Computed values

| formula | system | theory | remark | reactive adsorption energy from the gas (negative if exothermic) [eV] |
|---|---|---|---|---|
| CO/a-SiO2 (2.1 OSiMe3 nm⁻², 2.1 OH nm⁻²) | coverage 0.69 per nm², reacted: C2H3O (with CH3 from the surface, on Si) | ωB97M-V//r²SCAN+rVV10 | not checked against measurements; one small patch, and a learned potential made the glass; the surface is metastable, as it has a lower form; other products may be lower | 0.05 |